Calculated properties

Formula  Space group  Case  Method  Remark  Result
tetragonal SnPbGe2  No. 115  -  SCAN  doubtful  near-Fermi-level density of states (DOS, window half-width ≈ 0.2 eV) 0.097 states/eV per atom
orthorhombic AsTaSe4  No. 65  -  PBEsol  -  near-Fermi-level density of states (DOS, window half-width ≈ 0.2 eV) 0.264 states/eV per atom
Ti2Nb3N5  C2/m  +2% uniaxial strain along [100]  optB88-vdW  -  near-Fermi-level density of states (DOS, window half-width ≈ 0.2 eV) 0.425 states/eV per atom
tetragonal LuCeSn6  No. 123  -  PBEsol  -  near-Fermi-level density of states (DOS, window half-width ≈ 0.2 eV) 1.048 states/eV per atom; spin polarisation near the Fermi level 30.36 %; highest spin moment of any atom 0.474 μ_B
rhombohedral Li3Al2  No. 166  at the lattice parameters of Li3In2  optB88-vdW  -  near-Fermi-level density of states (DOS, window half-width ≈ 0.2 eV) 0.235 states/eV per atom
monoclinic PtPd2NiSi4  No. 6  -  PBE  -  near-Fermi-level density of states (DOS, window half-width ≈ 0.2 eV) 0.264 states/eV per atom
VPt2S6  C2/m  on the lattice of VPt2Se6  r2SCAN+rVV10  -  near-Fermi-level density of states (DOS, window half-width ≈ 0.2 eV) 0.449 states/eV per atom; spin polarisation near the Fermi level 52.23 %; highest spin moment of any atom 1.558 μ_B
orthorhombic AgCuAu2Sn2  No. 71  -1.5% strain applied along the [001] axis  PBE+rVV10L  -  near-Fermi-level density of states (DOS, window half-width ≈ 0.2 eV) 0.339 states/eV per atom
hexagonal Ag3Sn  No. 187  pressure: 2.5 GPa  r2SCAN  -  near-Fermi-level density of states (DOS, window half-width ≈ 0.2 eV) 0.254 states/eV per atom; average band velocity magnitude at EF 13.03 10⁵ m/s
HfZrW2Mo2  Imm2  +1.5% biaxial strain in the (001) plane  vdW-DF-C09  -  near-Fermi-level density of states (DOS, window half-width ≈ 0.2 eV) 0.499 states/eV per atom; strain energy per atom 7.190 meV atom⁻¹; average in-plane normal stress (+ tensile, − compressive) 4.119 GPa
tetragonal Li2Cu2WS4  No. 121  -  LDA  -  near-Fermi-level density of states (DOS, window half-width ≈ 0.2 eV) 0.799 states/eV per atom
AgInSn  F-43m  -  PBEsol  -  near-Fermi-level density of states (DOS, window half-width ≈ 0.2 eV) 0.303 states/eV per atom; average band velocity magnitude at EF 9.797 10⁵ m/s; C11 55.44 GPa; C12 56.38 GPa; C44 1.46 GPa
trigonal InB3N2P2  No. 156  -  PBEsol+D3(BJ)  -  near-Fermi-level density of states (DOS, window half-width ≈ 0.2 eV) 0.286 states/eV per atom
tetragonal Sn2NbTiO6  No. 107  under biaxial strain of +3% in the (001) plane  LAK  -  near-Fermi-level density of states (DOS, window half-width ≈ 0.2 eV) 0.325 states/eV per atom
TiIrSi2  P21/m  +2.25% uniaxial strain along [001]  PBE+SOC  -  near-Fermi-level density of states (DOS, window half-width ≈ 0.2 eV) 0.606 states/eV per atom
Nb2CoAl  F-43m  -  PW91  -  near-Fermi-level density of states (DOS, window half-width ≈ 0.2 eV) 1.198 states/eV per atom; average band velocity magnitude at EF 2.095 10⁵ m/s; spin polarisation near the Fermi level -40.90 %; highest spin moment of any atom 0.857 μ_B
monoclinic IrCu2Al6  No. 10  pressure: 12 GPa  PBEsol  -  near-Fermi-level density of states (DOS, window half-width ≈ 0.2 eV) 0.303 states/eV per atom
hexagonal PtPdSi  No. 194  at the lattice parameters of PtNiSi  PBEsol  -  near-Fermi-level density of states (DOS, window half-width ≈ 0.2 eV) 0.432 states/eV per atom
hexagonal GaBSb2  No. 187  -  LDA  doubtful  near-Fermi-level density of states (DOS, window half-width ≈ 0.2 eV) 0.138 states/eV per atom
hexagonal MoReS2Te2  No. 187  -  rev-vdW-DF2  -  near-Fermi-level density of states (DOS, window half-width ≈ 0.2 eV) 0.488 states/eV per atom
trigonal CrSe2  No. 164  under biaxial strain of +1.5% in the (0001) plane  r2SCAN  -  near-Fermi-level density of states (DOS, window half-width ≈ 0.2 eV) 0.492 states/eV per atom; average band velocity magnitude at EF 4.799 10⁵ m/s; spin polarisation near the Fermi level 49.93 %; highest spin moment of any atom 2.869 μ_B
NbMn2Al  Fm-3m  +1% biaxial strain in the (001) plane  LDA  -  near-Fermi-level density of states (DOS, window half-width ≈ 0.2 eV) 0.851 states/eV per atom; average band velocity magnitude at EF 2.210 10⁵ m/s; spin polarisation near the Fermi level -85.11 %; highest spin moment of any atom 1.102 μ_B
hexagonal CaNi5  No. 191  at the lattice parameters of CaZn5  LAK  -  near-Fermi-level density of states (DOS, window half-width ≈ 0.2 eV) 1.175 states/eV per atom; spin polarisation near the Fermi level -74.93 %; highest spin moment of any atom 0.842 μ_B
TiCo2Bi  Fm-3m  -  LDA  doubtful  near-Fermi-level density of states (DOS, window half-width ≈ 0.2 eV) 1.330 states/eV per atom